r²SCAN predicts that Mg2MnRuN4 (P4/mmm) has a volume of 9.4 Å³ per atom.
r²SCAN gives Hf6N5 (P63/mcm) (remark: the magnetic order is undecided) a largest atomic moment of 0.02 μB, a magnetisation of 0.03 T and a size of the spin polarisation at Fermi level of 16 %.
r2SCAN+U gives BaNiInO4 (Pmmn) a volume of 14.9 Å³ per atom.
r²SCAN predicts that Ba2CuSe3 (P4/nmm) has a volume of 29.5 Å³ per atom.
r2SCAN+rVV10 gives CuSb2 (Pa-3) an energy of formation of 0.09 eV per atom.
r²SCAN gives W2Re10C7 (P63/mmc) a net moment of 0.00 μB per atom.
the learned potential PET-MAD, at its own relaxed structure and not DFT's gives Zn3B4Sb5 (P1) a volume in a learned potential, at its own relaxed structure of 20.37 Å³ per atom, a formation energy in a learned potential, at its own relaxed structures of 0.087 eV per atom and an energy above rivals in a learned potential, at its own relaxed structures of 151 meV per atom.
r2SCAN+rVV10 predicts that Sc2GeSe5 (P1) has a density of 4.67 g/cm³, an energy above competing phases of 23 meV/atom and a cohesive energy of 4.58 eV/atom.
r2SCAN+rVV10 predicts that Hf3MoAs6 (P-31m) has a density of 8.06 g/cm³, an energy above competing phases of 256 meV/atom, a cohesive energy of 5.01 eV/atom and a states at Fermi level of 0.35 per eV per atom.
r²SCAN predicts that Mn3Ir13 (R-3m) has an energy of formation of -0.15 eV per atom.
r²SCAN predicts that V7W2Ge (Cmmm) has a density of 9.53 g/cm³, a cohesive energy of 5.39 eV/atom and a states at Fermi level of 0.842 per eV per atom.
r2SCAN+U gives CoF3 (I41/a) a density of 2.90 g/cm³ and an energy above competing phases of 27 meV/atom. Experimentally, CoF3 (phase not stated) has a density of 3.88 g/cm³ (hexagonal crystals).
r2SCAN+U+rVV10 predicts that FeZrF7 (Cmme) has a volume of 12.1 Å³ per atom.
r²SCAN predicts that Y6CrGe (Pm) has a density of 4.80 g/cm³, an energy above competing phases of 162 meV/atom, a cohesive energy of 4.16 eV/atom and a states at Fermi level of 0.53 per eV per atom.
r²SCAN gives YZrO2N (P-3m1) an energy of formation of -3.05 eV per atom.
HSE gives AlSi2C2N (P63mc) a computed least direct gap of 5.37 eV.
r²SCAN gives HfZr2O6 (R-3m) a volume of 12.5 Å³ per atom.
r²SCAN gives Mg2TaO4 (P3m1) a volume of 11.3 Å³ per atom.
r2SCAN+U+rVV10 predicts that CaMnAl2O6 (C2/m) has a volume of 11.3 Å³ per atom.
r²SCAN predicts that NdHfAl2 (R-3m) has a density of 7.03 g/cm³, an energy above competing phases of 46 meV/atom and a states at Fermi level of 0.54 per eV per atom.
r²SCAN gives PdB3 (P-1) an energy of formation of -0.05 eV per atom.
r²SCAN predicts that the (0001) surface plane of Ti4CrMnInAl (R3m) has a surface energy of 2.03 J/m².
HSE gives Cu2S (Cmc21) a computed band gap of 1.76 eV. In experiments on Cu2S (phase not stated), the band gap is 1.21 eV.
r2SCAN+U predicts that NiO (P63/mmc) has a bulk modulus of 209 GPa. Measurements on NiO (bunsenite, Fm-3m) find a bulk modulus of 195 GPa (adiabatic, compression data refitted with Birch-Murnaghan equation).
r²SCAN predicts that Cs3PdO2 (P42/mnm) (remark: the magnetic order is undecided) has a net moment of 0.17 μB per atom.
r2SCAN+rVV10 gives the (110) surface plane of VS2 (I-4m2) (remark: perhaps lowered by a distortion) a surface energy of 0.39 J/m².
r2SCAN+rVV10 predicts that HfCO4 (P-1) has a density of 5.66 g/cm³, an energy above competing phases of 49 meV/atom and a cohesive energy of 6.87 eV/atom.
r2SCAN+rVV10 predicts that Ti3Se7 (P-1) has a shear modulus of 23 GPa and a Young's modulus of 60 GPa.
r²SCAN predicts that Bi2SbSe5 (C2/m) has a net moment of 0.00 μB per atom.
r2SCAN+rVV10 gives Sb2SiTe5 (P-1) a volume of 32.3 Å³ per atom.
r²SCAN predicts that BaSm2MnHPO2F2 (R3m) (remark: 4f moments left out) has a net moment of 0.00 μB per atom.
r²SCAN gives Ti3MoN5 (Cm) a volume of 10.3 Å³ per atom.